reaction Al(MeCp)(CH3)* → Al(MeCp)* + CH3* on Al-terminated D023-ZrAl3(110) by harmonic transition-state theory on optB88-vdW//rev-vdW-DF2 (remark: the same calculation in rev-vdW-DF2 missed its lab check on barriers) => log10 of the forward rate constant in s⁻¹ at 200 °C 11.1, log10 of the forward rate constant in s⁻¹ at 300 °C 11.3, log10 of the forward rate constant in s⁻¹ at 400 °C 11.5, log10 of the reverse reaction rate per site in s⁻¹ at unit coverages and 300 °C 10.3